DFT results

| Compound | Space group | Case | Method | Mean Au-site bond distance (CN = 4) [Å] |
|---|---|---|---|---|
| Sr2Au2TiSe5 | C2/m | - | DFT (r2SCAN) | 2.661 |
| Au$_4$Si$_2$TeSe$_5$ | #8 | - | DFT (r2SCAN) | 2.761 |
| Au$_2$HgSnS$_2$Te$_2$ | #42 | at the lattice parameters of Ag$_2$HgSnS$_2$Te$_2$ | DFT (r2SCAN) | 2.655 |
| Ba$_2$WAuO$_6$ | #12 | - | DFT (r2SCAN) | 2.136 |